DFT results

[r2SCAN ΔSCF on r2SCAN+rVV10 geometries] bare NiAl(110) surface, surface Al atom (bonded to 6 Ni and 4 Al, and to Br of the adsorbate; 0.1 Å below the adsorbate-free surface's top heavy atom; one of 2 alike) beside reacted Br2 (split into 2 × Br (on Al and Ni)), adsorbed at an areal density of 1.08/nm² (remark: its lab check passed, but had no case like this; other products may be lower): ΔBE(Al 2p3/2) vs. the substrate peak = 0.37 eV, initial-state term of ΔEB(Al 2p3/2) relative to the substrate line = 0.53 eV, relaxation contribution to the Al 2p3/2 chemical shift with respect to the substrate peak = -0.16 eV
[r2SCAN ΔSCF on r2SCAN+rVV10 geometries] bare RuAl(110), surface Al atom (bonded to 6 Ru and 4 Al, and to I of the adsorbate; 0.1 Å below the adsorbate-free surface's top heavy atom; one of 2 alike) beside intact adsorbed SiI4, coverage 1.00 per nm² (remark: its lab check passed, but had no case like this; at best metastable, as a reacted form is lower): ΔBE(Al 2p3/2) vs. the substrate peak = 0.31 eV, initial-state term of ΔEB(Al 2p3/2) relative to the substrate line = 0.49 eV, relaxation contribution to the Al 2p3/2 chemical shift with respect to the substrate peak = -0.18 eV
[r2SCAN ΔSCF on r2SCAN+rVV10 geometries] amorphous Al2O3 with a surface OH density of 7.2 nm⁻², surface Al atom (bonded to 4 O, and to Cl of the adsorbate; 1.5 Å below the adsorbate-free surface's top heavy atom) beside reacted SiHCl3 (split into Cl2H2OSi (with OH from the slab, with no bond to the surface) and Cl (on Al)), adsorbed at an areal density of 0.90/nm² (remark: its lab check passed, but had no case like this; one small patch, and a learned potential made the glass; the surface is metastable, as it has a lower form; other products may be lower): ΔBE(Al 2p3/2) vs. the substrate peak = 0.11 eV, initial-state term of ΔEB(Al 2p3/2) relative to the substrate line = 0.00 eV, relaxation contribution to the Al 2p3/2 chemical shift with respect to the substrate peak = 0.11 eV
[r2SCAN ΔSCF on r2SCAN+rVV10 geometries] bare AlN(10-10) surface, surface Al atom (bonded to 3 N, and to Cl of the adsorbate; 0.1 Å above the adsorbate-free surface's top heavy atom) beside reacted SiCl4 (split into Cl3Si (on Al and N) and Cl (on Al)), adsorbed at an areal density of 1.08/nm² (remark: its lab check passed, but had no case like this; other products may be lower): ΔBE(Al 2p3/2) vs. the substrate peak = 1.20 eV, initial-state term of ΔEB(Al 2p3/2) relative to the substrate line = 1.04 eV, relaxation contribution to the Al 2p3/2 chemical shift with respect to the substrate peak = 0.16 eV